First-principles data

When ordered Hf0.5Ti0.5Si [No. 11] is calculated with r2SCAN, the occupation n_5d per Hf atom is 3.4, the hafnium 5d band centre (filled states only, Fermi level at zero) is -2.80 eV, the occupation n_3d per Ti atom is 3.0, the titanium 3d band centre (filled states only, Fermi level at zero) is -1.96 eV, the occupation n_3p per Si atom is 2.9 and the silicon 3p band centre (filled states only, Fermi level at zero) is -4.05 eV. When TaNpNaO6 [No. 163] is calculated with r²SCAN+U, the shortest Ta–O bond length is 1.99 angstrom, the shortest Np–O bond length is 2.07 angstrom and the shortest Na–O bond length is 2.49 angstrom. When Ga2AgCa3 [No. 123] is calculated with r2SCAN, the ε′(633 nm) is -10 and the imaginary permittivity ε″ at 633 nm is 8.6. We ran r²SCAN+U on Mo2ZnO4 [No. 2] and found that its largest sphere-integrated spin magnetic moment is 1.69 μB.